Computed values

formula, symmetry, method, result
ScAsO₄·H₂O, "P-1, triclinic", r²SCAN, conduction-band effective mass at 6° from [111] 1.6 m0; conduction-band effective mass at 22° from [01−1] 2.5 m0; conduction-band effective mass at 24° from [10−1] 4.2 m0
K2Sm2IrO7, R-3c, r²SCAN, in-plane electron effective mass m*_ab 3.5 m0; electron m* (∥ c) 16 m0
Ra₃Sc₄O₉ (radium scandium oxide), "R-3m, rhombohedral", r²SCAN, in-plane electron effective mass m*_ab 0.98 m0; electron m* (∥ c) 0.59 m0
Al₃CrO₆ (aluminum chromium oxide), "R3, rhombohedral", r2SCAN+U, in-plane electron effective mass m*_ab 30 m0; electron m* (∥ c) 20 m0
LiCuMnCl6, P42nm, r2SCAN+U, in-plane electron effective mass m*_ab 4.2 m0; electron m* (∥ c) 2.1 m0
C₁₃H₂₈N₂O₁₃, "P1, triclinic", r2SCAN+rVV10, conduction-band effective mass at 12° from [10−1] 1.6 m0; conduction-band effective mass at 29° from the a axis 2.0 m0; electron effective mass at 5° from the b axis 5.9 m0
Ba₂V₄Te₃O₁₈, "C2/c, monoclinic", r²SCAN, conduction-band effective mass at 17° from the a axis 7.1 m0; electron effective mass at 17° from c* 14 m0; electron effective mass m_e* along the b direction 47 m0
Sr₄AsS₂Cl, "I4/mmm, tetragonal", r2SCAN+rVV10, in-plane electron effective mass m*_ab 0.38 m0; electron m* (∥ c) 0.47 m0